Crystal & Case & Method & Remark & Result \\
\hline
HCOOH* dissociation to COOH* + H* on CH2CHCH2/Ru(0001) with 2.9 CH2CHCH2 species/nm² & simulation cell of 1.02 nm² in the surface plane & RPBE//rev-vdW-DF2 & not checked against measurements & reaction energy (each species adsorbed separately) -0.24 eV \\
otherwise clean Si(001)-2×1 with rebonded SB steps & reaction SiCl3* → SiCl2* + Cl* (decomposition of an adsorbed fragment; the group's Cl moves to a surface Si atom that is two bonds from its site, and its Si atom bonds to a surface Si atom that is bonded to its site) at two neighbouring rebonded atoms at a step's foot (Si-SiCl3 and Si-Cl), 4.73 nm² cell & r2SCAN+rVV10 & not checked against measurements; a bare dimer is flat rather than buckled in some state; its electronic state is in doubt; the steps were kept buckled, though a level form with spins is lower in some methods & reaction energy -0.47 eV; reaction energy (to the product, at the best site found) -1.02 eV \\
decomposition step of surface-bound cyclic C(O)CCH2CH2CHCCH2CH2 to cyclic C(O)CCHCH2CHCCH2CH2 plus adsorbed H on Pt(111) & - & r2SCAN+rVV10//rev-vdW-DF2 & not checked against measurements & reaction energy (each species adsorbed separately) -0.62 eV \\
H2O* dissociation to OH* + H* on PF3/Ir(111) with 2.9 PF3 species/nm² & simulation cell of 1.03 nm² in the surface plane & RPBE//rev-vdW-DF2 & not checked against measurements & reaction energy (each species adsorbed separately) 0.53 eV \\
reaction Al(CH3)2Cl2* + NiCl* → Al(CH3)Cl2* + Ni(CH3)Cl* on the Al-terminated NiAl(100) surface & - & optB88-vdW//rev-vdW-DF2 & this method puts whole depositions too far uphill & reaction energy (each species adsorbed separately) -0.80 eV \\
bare cubic TaN(100), distorted & reaction HfCl3* → HfCl2* + Cl* (further dissociation; following HfCl4 → HfCl3* + Cl*; the grafted Hf is bonded to one N of the surface), 1.54 nm² cell & r2SCAN+rVV10 & not checked against measurements; its electronic state is in doubt; the ideal slab's distortion is peculiar to this cell & reaction energy 0.58 eV; reaction energy (to the product, at the best site found) 0.23 eV \\
non-crystalline HfSiO4 & reaction Si-O + HCl → Si-Cl + H-O of one molecule with one Si-O bond, lowest-lying among such bonds considered & r2SCAN on r2SCAN+rVV10 geometries & the same calculation in r2SCAN+rVV10 missed its lab check on reaction energies; a learned potential made the glass; the search is unsure in glasses with a metal; the attacked bond doesn't fully break & reaction energy (from the free gas and the empty glass, negative if favourable) -0.30 eV \\
amorphous In2O3 & reaction In-O + H2S → In-SH + H-O of one molecule with one In-O bond, at one 2.1 Å bond picked as typical, with the attacked In bonded to 5 O, and the leaving O to 4 In at angles of 99°, 106° and 126° to the bond & rev-vdW-DF2 on r2SCAN+rVV10 geometries & the same calculation in r2SCAN+rVV10 missed its lab check on reaction energies; a learned potential made the glass; other bonds change too; the search is unsure in glasses with a metal; includes a lasting rearrangement of the glass & reaction energy (from the free gas and the empty glass, negative if favourable) 3.00 eV \\
amorphous TiO2 & reaction Ti-O + H2S → Ti-SH + H-O of one molecule with one Ti-O bond, at one 1.96 Å bond picked as typical, with the attacked Ti bonded to 6 O, and the leaving O to 3 Ti at angles of 99° and 102° to the bond & r2SCAN on r2SCAN+rVV10 geometries & the same calculation in r2SCAN+rVV10 missed its lab check on reaction energies; a learned potential made the glass; other bonds change too; the search is unsure in glasses with a metal; the attacked bond doesn't fully break & reaction energy (from the free gas and the empty glass, negative if favourable) 2.84 eV \\
reaction SiH2I2* → SiH2I* + I* on Si-terminated MnP-type RhSi(011) (axes b < a < c) precovered with 4.4 PF3 per nm² & simulation cell of 1.58 nm² in the surface plane & RPBE//rev-vdW-DF2 & not checked against measurements & reaction energy (each species adsorbed separately) 0.93 eV \\
reaction AlH2(N(CH3)2)* → AlH(N(CH3)2)* + H* on Al/Cu-terminated θ-CuAl2(101) & - & optB88-vdW//rev-vdW-DF2 & this method puts whole depositions too far uphill & reaction energy (each species adsorbed separately) 0.08 eV \\
the reaction MoBr2* + H* → MoBr* + HBr* on Mo/Si-terminated tetragonal MoSi2(110) & - & optB88-vdW//rev-vdW-DF2 & this method puts whole depositions too far uphill & reaction energy (each species adsorbed separately) 1.84 eV \\
(10-10) face of AlN with no preadsorbed species & etch step SOCl2(g) → Cl (on 1 Al) + SOCl (on 1 Al and 1 N), with the surface's Al-N formed, and Al-N parted (SOCl2 breaking its S-Cl bond), periodic slab with a lateral area of 0.93 nm² & RPBE//r2SCAN+rVV10 & not checked against measurements; a lower product lies off this path; crowded by its periodic images & reaction energy (from the separated reactants to the product) -3.43 eV \\
reaction Al(dmap)(CH3)2* → Al(CH3)2* + dmap* on Al/Cu-terminated η2-CuAl(001) (axes b < c < a) & dmap: 1-dimethylamino-2-propoxide & r2SCAN+rVV10//rev-vdW-DF2 & this method puts whole depositions too far uphill & reaction energy (each species adsorbed separately) 0.51 eV \\
dissociation of adsorbed CH3OH into adsorbed CH2OH and H on Rh(211) with 1.7 preadsorbed Cp ligands per nm² & simulation cell of 1.78 nm² in the surface plane & rev-vdW-DF2 & not checked against measurements; the search may have missed a lower arrangement of the layer & reaction energy (each species adsorbed separately) -0.40 eV \\
amorphous As2Se3 & reaction As-Se + NH3 → As-NH2 + H-Se of one molecule with one As-Se bond, lowest found in a search over such bonds & r2SCAN+rVV10 & this method missed its lab check on reaction energies; a learned potential made the glass & reaction energy (from the free gas and the empty glass, negative if favourable) 0.40 eV \\